isolated neutral Rb–Sn atom pair, lowest electronic state found, classical scattering by the repulsive part of the potential, by centre-of-mass energy; scalar-relativistic LDA (remark: not checked against measurements); σ_m at 100 eV 5.29 Å²; σ_m at 300 eV 3.25 Å²; σ_m at 1000 eV 1.80 Å²; σ_m at 3000 eV 0.946 Å²
isolated neutral F–Fe atom pair, lowest electronic state found, classical scattering by the repulsive part of the potential, by centre-of-mass energy; scalar-relativistic ωB97M-V (remark: not checked against measurements); σ_m at 100 eV 2.20 Å²; σ_m at 300 eV 1.24 Å²; σ_m at 1000 eV 0.620 Å²; σ_m at 3000 eV 0.277 Å²